* cubic BaSrTiZrO6 (space group F-43m), -0.8% (001) biaxial strain: GGA-PBEsol density 5.838 g/cc, mean nearest-neighbor separation 2.142 angstrom, min. Sr–1NN distance 2.838 angstrom, longest Sr bond length in the first coordination shell 2.856 angstrom, ε_⊥ (normal to the (001) plane) 0.469 %
* Sr2HfTaO6 (space group P4/mmm): GGA-PBE density 7.589 g/cc, mean nearest-neighbor separation 2.206 angstrom, cell length a 5.800 angstrom, c-axis length 4.102 angstrom, average Ta-site bond length (6 nearest neighbors) 2.032 angstrom